Calculated properties

Calculations on the titanium iron telluride TiFeTe [F-43m, cubic] with r²SCAN yield a V/N of 17 Å^3/atom.

With rVV10, we obtain for InSbSe3 [R3m] a hole effective mass (harmonic mean over directions) of 0.365 m_0, a G$_{VRH}$ of 12.57 GPa, a Hill-averaged Young's modulus of 33.94 GPa, an elastic stiffness constant C$_{11}$ of 72.87 GPa and an elastic stiffness constant C$_{12}$ of 39.11 GPa.

With PET-OMat-S (machine-learned potential), we obtain for Hf$_{2}$ZrCN$_{2}$ [P-3m1, trigonal] (uniaxially strained by +3% along [0001], zero transverse strain) an E$_{strained}$ − E$_{unstrained}$ of 13.38 meV/atom and a stress along the uniaxial loading direction (positive for tension) of 11.72 GPa.

With PBEsol+D3, we obtain for SnSi$_{2}$O$_{6}$ [C2, monoclinic] (+3% strain applied along the [100] axis) (remark: without LO-TO splitting) a highest-frequency Γ mode without LO–TO splitting of 1003 cm-1.

With HSE, we obtain for a sheet of platinum selenide PtSe$_{2}$ (keeping the PtS$_{2}$ lattice) an electron affinity χ of 4.1 eV.

With AM05, we obtain for Fe$_{3}$Mn$_{6}$GeSi$_{2}$ [P-3m1, trigonal] (remark: doubtful: it includes the strain energy of another functional's geometry) an E$_{form}$ of -0.3 eV atom⁻¹.

Calculations on B$_{2}$AsSb [R3m, rhombohedral] with BLYP yield a hole effective mass (harmonic mean over directions) of 0.227 m_0.

With PET-OMat-S (machine-learned potential), we obtain for the V-Cu-Ni compound VCuNi [Imm2, orthorhombic] a bulk elastic modulus of 179 GPa.